First-principles data

formula	symmetry	case	method	remark	result
amorphous gallium-zinc oxide (1:5 Ga:Zn)	-	Zn atom (bonded to 4 O; 3.77 Å from the defect) at interstitial H (charge +1; as a hydroxyl; nearest metals Zn at 2.5 Å, Ga at 2.5 Å, Zn at 2.5 Å, Zn at 2.6 Å and Zn at 2.7 Å)	HSE06 on r2SCAN geometries	such values missed their lab check; a learned potential made the glass	electric quadrupole interaction constant C_Q(⁶⁷Zn) -16.9 MHz
clean C54-TiSi₂(001) slab	-	C atom (bonded to 3 H and N; one of 4 alike) of intact adsorbed Hf(NEtMe)4, at a coverage of 0.64/nm²	r2SCAN+rVV10	the thin slab distorts; the surface is metastable, as it has a lower form	length of the shortest carbon–hydrogen bond 1.09 Å; largest bond length d(C–H) 1.10 Å; C-N bond distance 1.48 Å; vertical position with respect to the top non-H surface atom prior to adsorption 2.9 Å
O vacancy with added H near the amorphous La₂O₃/amorphous SiO₂ interface	-	0.5 Å deep in a-La₂O₃, measured from interface 1	HSE	one site in one model; a metastable level; includes a wider rearrangement of the stack; this method missed its lab check	(0/-1) charge transition level above the a-La₂O₃ VBM 3.06 eV
reaction Ru(acac)3* → Ru(acac)2* + acac* on Al-terminated RuAl(100) precovered with 14.9 Al per nm²	-	1.61 nm² cell, acac: acetylacetonate	harmonic transition-state theory on r2SCAN+rVV10//rev-vdW-DF2	the same calculation in rev-vdW-DF2 missed its lab check on clean surfaces' barriers; the layer is metastable; may be too fast, as any rise to the separated fragments isn't counted	decadic logarithm of the forward rate coefficient in s⁻¹ at 200 °C 9.7; decadic logarithm of the forward rate coefficient in s⁻¹ at 300 °C 10.4; decadic logarithm of the forward rate coefficient in s⁻¹ at 400 °C 10.8; log10 of the reactive sticking coefficient at 300 °C 0.0
h-boron nitride	P6₃/mmc, No. 194	Al incorporated on the B sublattice next to Al incorporated on the B sublattice (Al_B–Al_B), at the measured lattice, charge +1, spin 1/2, about C2 symmetry, nucleus: B with 3 N at 1.43 to 1.45 Å, 3.7 Å from the atom with the most spin, mean of 2 alike	r2SCAN on HSE06 geometries	in a test radical the isotropic part was over 25% off the all-electron value	¹¹B isotropic HFCC 0.43 MHz; A_dip(¹¹B) (A∥ = A_iso + 2A_dip) 0.69 MHz
SiO₂ on (110)-oriented Si	-	Si atom (bonded to 3 Si at 2.35 to 2.39 Å and 1 As at 2.45 Å; bonded to the added As; 0.9 Å into the Si from the interface) at a Si dangling bond (backed by two O and one Si) with As in place of the Si (charge 0; 1.5 Å into the amorphous SiO2 from the interface) in a stack	HSE06 ΔSCF	atoms' shifts narrowly missed their lab check; one small model of the interface; the frozen core made Si's shifts 12% too large in test molecules	Si 2p core-level shift relative to the mean binding energy inside defect-free Si -0.07 eV
ferroelectric o-phase (Pca21) HfO₂ (001) layer between two grounded N-terminated NbN (111) contacts	-	abrupt monodomain MFM stack, ferroelectric of 8 cation layers, rs-NbN strained to its lattice, P with respect to cubic fluorite	TASK on r2SCAN+rVV10 geometries	the same calculation in HSE06 missed its lab check; an electrode reconstructed	hole Schottky barrier height with polarization pointing toward the interface 0.88 eV
vacant As site near the interface of Al₂O₃ with As-terminated In₀.₅Ga₀.₅As(001)	-	In₀.₅Ga₀.₅As side of interface 1 (upper As-terminated (001) face, against Al₂O₃), 9.7 Å deep, coordinated by 2 Ga + 2 In	HSE	one site in one model	total spin magnetic moment (q = -2) 1 Bohr magnetons; closest Ga···In approach across the vacancy at charge state -2 2.77 Å; largest local magnetic moment by Hirshfeld analysis, on In, charge state -2 0.17 Bohr magnetons